DFT results

At the rev-vdW-DF2 level, SiH3SiH2 adsorbed on a silicon-terminated C54 TiSi2(111) surface already carrying 4.4 CH3CH(CH3)O per square nanometer (1.36 nm² cell) (remark: the surface itself rearranges; the layer rearranges into a higher form than its reference, and a lower one may exist; an adsorbed state may be short-lived; the layer has a lower arrangement that the search missed; the search may have missed a lower arrangement of the layer) shows a net Bader charge on the adsorbate of -0.19 e, a work function change on adsorption of 0.32 eV and a highest harmonic wavenumber of the adsorbate of 2133 cm-1.
At the PBEsol on rescaled r²SCAN geometries level, an unsupported (110) film with a thickness of 1.75 nm, made of cubic Rh (rhodium metal) (space group Fm-3m) (13 atomic layers) (remark: not checked against measurements) shows an excess energy over the bulk crystal (0 K) of 0.276 eV/atom and an excess energy per nominal surface area (0 K) of 2.85 J/m².
According to r²SCAN+rVV10, a free-standing (011) slab of monoclinic (P21/c) Hf0.5Zr0.5O2 with 3 cation layers (Hf and Zr in alternate planes, bare) (remark: not checked against measurements) has a mean bond length of O bound to 2 cations (at the face with the lower vacuum level) of 1.99 Å, a mean Bader charge of O bound to 2 cations (at the face with the lower vacuum level) of -1.25 e, a mean bond length of O bound to 3 cations (at the face with the lower vacuum level) of 2.17 Å and a mean Bader charge of O bound to 3 cations (at the face with the lower vacuum level) of -1.33 e.
According to ωB97M-V//ωB97X-D3(BJ), gaseous SiF2(OSiH3) (name: difluoro(siloxo)silicon) has a Si 3s share of the extra electron's orbital in the relaxed anion of 40 %, a Si 3p share of the extra electron's orbital in the relaxed anion of 38 %, a F 2p share of the extra electron's orbital in the relaxed anion of 13 %, a O 2p share of the extra electron's orbital in the relaxed anion of 4 % and a root-mean-square radius of the extra electron's orbital in the relaxed anion of 1.6 Å.
At the RPBE ΔSCF on r²SCAN+rVV10 geometries level, a C atom (bonded to H and 2 C, and to Ru of the surface; one of 4 alike) of intact adsorbed benzaldehyde on Ru(0001) surface with a 1/4 ML p(2×2) oxygen adlayer in hcp hollow sites (coverage 0.99 per nm²) (remark: its lab check passed, but had no case like this; a bond of the surface opens) shows a core-level C 1s binding energy (from the Fermi level, calibrated to one measured line) of 283.95 eV.
According to LAK on r²SCAN geometries, an In atom (neighbours O at 2.02, 2.12, 2.14 and 2.39 Å; nearest metal Zn at 2.93 Å; 1.66 Å from the defect) with the most spin in its sphere at an O vacancy (charge +1; the missing O was bonded to 2 In and 2 Zn; nearest metals In at 1.7 Å, In at 2.1 Å, Zn at 2.4 Å, Zn at 2.7 Å and Zn at 2.9 Å) in amorphous 5:1:6 indium-gallium-zinc oxide (remark: not checked against measurements; a learned potential made the glass; it may ionize in a larger cell; the isotropic part lacks core polarization; this form is never the stable one in HSE06) has an isotropic ¹¹⁵In hyperfine coupling of 3270 MHz, a principal ¹¹⁵In hyperfine value (smallest in size) of 3185 MHz, a principal ¹¹⁵In hyperfine value (middle in size) of 3190 MHz and a principal ¹¹⁵In hyperfine value (largest in size) of 3436 MHz.
According to RPBE//rev-vdW-DF2, Mo(CO) adsorbed on Mo(321) (remark: the same calculation in rev-vdW-DF2 missed its lab check) has a formation energy (against Mo(s), CH4(g), H2O(g) and H2(g)) of 1.56 eV.
According to transition-state theory on r²SCAN+rVV10, the reaction WCl5 → WCl4* + Cl* at a full inhibitor layer of acetylacetone (enol) (bound by Hacac → C5H7O2* + ½ H2; 2.7 per nm²) on bare (110) face of tungsten (1.48 nm² cell, gas at 10 Pa) (remark: not checked against measurements; from a constrained structure, not a true saddle; the adsorbed precursor is ionized, so this holds only at about one per cell; the product can fall back, so it assumes a further step that takes 1 s; the top may be a constrained point on the way into the layer; with estimated vibrations) has a log10 of the net rate per site in s⁻¹, ignoring competing reactions (250 °C) of -7.7, a log10 of the net rate per site in s⁻¹, ignoring competing reactions (400 °C) of -9.1 and a log10 of the net rate per site in s⁻¹, ignoring competing reactions (550 °C) of -9.9.